Calculated properties

intermetallic Rh2Co3 in I4/mmm, no. 139, pressure: 6 GPa | WC | density of states within about 0.2 eV of the Fermi level 1.276 states/eV per atom | spin polarisation near the Fermi level -22.62 % | largest spin moment on one atom 1.757 μB
magnesium cadmium zinc sulfide (Mg2CdZnS4) in P3m1, no. 156 | DFT (r2SCAN) | formation energy -1.26 eV/atom